1. GaNb5O12 (P-1): r2SCAN incompressibility 230 GPa